Computed values

conversion of adsorbed AlH3 and adsorbed NiCl2 into adsorbed AlH3Cl and adsorbed NiCl on Al-terminated Ni2Al3(10-11) by rev-vdW-DF2 -> transition-state Ni–Cl bond length for the bond being broken 2.95 Å, forming Al-Cl bond distance at the TS 3.76 Å, TS imaginary mode frequency with a frozen slab (absolute value) 64 cm⁻¹, net Bader charge of the adsorbate at the transition state -3.89 e, ZPE correction to the forward barrier 0.00 eV